Computed values

Crystal	Case	Method	Remark	Result
oxygen vacancy in amorphous indium–niobium oxide (In:Nb atomic ratio 5:1)	mean over sites, Fermi level at the conduction band minimum, against ½O2	HISS	a learned potential made the glass; not checked against measurements; single trapped electrons weren't searched, and may be lower in hybrids; some of its traps are shallow in r2SCAN, and may ionise in a larger cell; at some sites another trap is over 1 eV lower	formation energy at charge 0 4.04 eV
adsorbed cyclo[CCHCHCHCHCH] on TiSi$_{2}$(131) in the C54 structure with Si/Ti termination (lattice axes ordered a < b < c)	-	r²SCAN+rVV10//rev-vdW-DF2	the same calculation in rev-vdW-DF2 missed its lab check	E$_{form}$ using CH$_{4}$ gas and H$_{2}$ gas as references 6.18 eV
V_O+H complex in a-InGeO with In:Ge = 5:1	mean over sites, Fermi level at the conduction band minimum, against ½O2 and ½H2	HSE06 (relaxed in HSE06)	a learned potential made the glass; not checked against measurements; some of its traps are shallow in r2SCAN, and may ionise in a larger cell	formation energy at charge -1 4.44 eV
CH$_{2}$OH adsorbed on Al/Cu-terminated θ-CuAl$_{2}$(101)	-	rev-vdW-DF2	this method missed its lab check	formation energy relative to CH$_{4}$(g), H$_{2}$O(g) and H$_{2}$(g) 1.01 eV
silicon vacancy (V_Si) in the vicinity of the Si(001)-Si$_{4}$O$_{5}$N$_{2}$ interface	7.7 Å into the Si from interface 1, at a site bonded to 4 Si, Fermi level at the VBM of Si, against Si	r2SCAN	one site in one model; not checked against measurements	formation energy of the defect with charge q = +2 4.18 eV; formation energy of the defect with charge q = -1 4.26 eV; formation energy of the defect with charge q = -2 5.08 eV
adsorbed N(CH$_{3}$)$_{2}$ on Si-terminated NbSi$_{2}$(10-12) carrying 5.9 pre-adsorbed N per nm²	1.53 nm² cell	RPBE//rev-vdW-DF2	the same calculation in rev-vdW-DF2 missed its lab check on clean surfaces; the surface itself rearranges; the layer has a lower arrangement that the search missed	formation energy relative to CH$_{4}$(g), NH$_{3}$(g) and H$_{2}$(g) 1.82 eV; change in E$_{ads}$ with respect to the pristine surface (positive = less strongly bound) 0.07 eV
SiHI2 adsorbed on Si-terminated PtSi(011) (axes b < a < c) precovered with 4.4 PF3 per nm²	1.58 nm² cell	RPBE//rev-vdW-DF2	the same calculation in rev-vdW-DF2 missed its lab check on clean surfaces; the layer rearranges into a lower form than its reference; an adsorbed state may be short-lived; the search may have missed a lower arrangement of the layer	formation energy relative to HI(g), SiH$_{4}$(g) and H$_{2}$(g) -0.45 eV; change in E$_{ads}$ with respect to the pristine surface (positive = less strongly bound) 1.41 eV
SiH3SiH2SiH2 adsorbed on Si-terminated IrSi(011) (axes b < a < c) precovered with 2.5 CH2CHCH2 per nm²	1.57 nm² cell	RPBE//rev-vdW-DF2	the same calculation in rev-vdW-DF2 missed its lab check on clean surfaces; the layer rearranges into a higher form than its reference, and a lower one may exist; an adsorbate has partly split; an adsorbed state may be short-lived	E$_{form}$ using SiH$_{4}$ gas and H$_{2}$ gas as references 0.50 eV; change in E$_{ads}$ with respect to the pristine surface (positive = less strongly bound) 1.46 eV